{"formula": "CuSnGeO5", "sg": "C2/c", "xc": "PBEsol+SOC", "magnetization M [Bohr magnetons per atom]": 0.12}
{"formula": "NpPt2Ge2", "sg": "I4/mmm, no. 139", "xc": "optB86b-vdW", "remark": "not the ground state", "magnetization M [Bohr magnetons per atom]": 0.78}
{"formula": "VO2", "sg": "Cmcm", "case": "+2.25% biaxial strain in the (001) plane, other dimensions held", "xc": "r2SCAN meta-GGA", "magnetization M [Bohr magnetons per atom]": 0.33}
{"formula": "Fe4Co2PtNi3", "sg": "Amm2, no. 38", "xc": "r2SCAN meta-GGA", "magnetization M [Bohr magnetons per atom]": 1.78}
{"formula": "Nb3NiO8", "sg": "Cm, no. 8", "case": "using the V3NiO8 cell parameters", "xc": "HSE06 hybrid DFT", "remark": "doubtful: a control may not isolate what it is meant to, or may not be quite as described", "magnetization M [Bohr magnetons per atom]": 0.08}
{"formula": "CrFeSi2", "sg": "Fm-3m", "xc": "DFT (PBEsol)", "magnetization M [Bohr magnetons per atom]": 0.35}
{"formula": "Tm3PbGe", "sg": "Pm-3m, no. 221", "xc": "r2SCAN meta-GGA", "magnetization M [Bohr magnetons per atom]": 0.97}
{"formula": "SrFe2Se4", "sg": "I4/m, no. 87", "xc": "DFT (PBEsol)", "magnetization M [Bohr magnetons per atom]": 0.15}